Simulation summary

Formula	Space group	System	Theory	Remark	Result
ScPt<sub>3</sub>Al<sub>2</sub> (10-10) surface	#194	3.7 Å thick film	PET-MAD-S 1.6 (machine-learned potential)	-	surface energy 1.97 J/m^2
IrPTe (001) surface	#61	12.2 Å thick film	r²SCAN	-	surface energy 0.74 J/m^2
TiBr<sub>2</sub> (titanium dibromide)	#12	freestanding sheet, 1L	rev-vdW-DF2	-	valence band maximum below the vacuum level 4.63 eV
InAl<sub>4</sub>As<sub>3</sub>Sb<sub>2</sub> (010) surface	#44	8.4 Å thick film	r²SCAN	-	surface energy 0.68 J/m^2
In<sub>2</sub>HfO<sub>5</sub> (001) surface	#63	16.1 Å thick film	r²SCAN+D3(BJ)	-	surface energy 1.37 J/m^2
SrTi4O8	R-3m	Mn substituting for Ti (site 1 of 2), 1 in 8	r²SCAN	-	maximum spin magnetic moment on a single atom 4.255 μB
Cr3Si-type Mo<sub>3</sub>Pt	-	Li on the Pt site, site fraction 1/8	r²SCAN	-	energy of substitution 1.65 eV
Pb<sub>3</sub>Sn<sub>2</sub>S<sub>3</sub>Se<sub>2</sub>	#107	-	WC	doubtful: it includes the strain energy of another functional's geometry	formation energy per atom -0.57 eV/atom
Ru5Rh	R32	(10-10) surface, 4.0 Å film	vdW-DF-C09	-	density of electronic states g(E) within roughly 0.2 eV on either side of the Fermi level 1.608 states/eV per atom
LiBeAs (11-20) surface	#186	3.8 Å thick film	rev-vdW-DF2	doubtful: it includes the strain energy of another functional's geometry	surface energy 0.88 J/m^2
K2P3	Fddd	neutral K vacancy (10-fold site), 40-atom cell, K-rich	PBEsol	-	defect formation enthalpy ΔH<sub>f</sub> 2.12 eV
In<sub>4</sub>GaAs<sub>4</sub>Sb (010) surface	#8	6.5 Å thick film	MACE-MPA-0+D3(BJ) (machine-learned potential)	-	surface energy 0.65 J/m^2
Mg3Zn2CdS3Se3	Cm	-	AM05	doubtful: it includes the strain energy of another functional's geometry	mixing energy relative to MgZnSSe and MgCdSSe in the Cm structure 4.764 meV/atom
Fe13Si2	C2/m	(100) surface, 11.3 Å film	TASK	-	net spin moment 2.31 μ_B/atom
MgZnS<sub>2</sub> (110) surface	#122	5.9 Å thick film	HISS	-	valence band maximum below the vacuum level 7.15 eV
L12 TaRh<sub>3</sub> (111) surface	#221	4.4 Å thick film	HSE06	-	density of electronic states g(E) within roughly 0.2 eV on either side of the Fermi level 0.683 states/eV per atom
FeCoNi<sub>4</sub> (110) surface	#25	8.0 Å thick film	HSE06	doubtful	vacuum work function 4.46 eV
Pt<sub>2</sub>PdSn<sub>6</sub> (10-10) surface	#164	7.9 Å thick film	LDA	doubtful	density of electronic states g(E) within roughly 0.2 eV on either side of the Fermi level 0.551 states/eV per atom
Hf<sub>4</sub>InC<sub>2</sub>As (11-20) surface	#187	8.3 Å thick film	HSE06	-	theoretical bandgap energy 0.00 eV
AcZnAsO	#129	-	PBEsol	without LO-TO splitting	highest-frequency Γ mode without LO–TO splitting 418 1/cm
CdZn<sub>3</sub>SeTe<sub>3</sub>	#160	In on the Cd site, site fraction 1/4	r²SCAN	-	energy of substitution 1.14 eV
Y<sub>2</sub>Pt<sub>6</sub>Si	#12	-	vdW-DF3-opt1	-	theoretical bandgap energy 0.00 eV
TiTaWAl (110) surface	#216	9.0 Å thick film	r²SCAN+SOC	-	surface energy 2.40 J/m^2
L21 Rh<sub>2</sub>CuSn (110) surface	-	4.3 Å thick film	PBEsol	-	density of electronic states g(E) within roughly 0.2 eV on either side of the Fermi level 1.215 states/eV per atom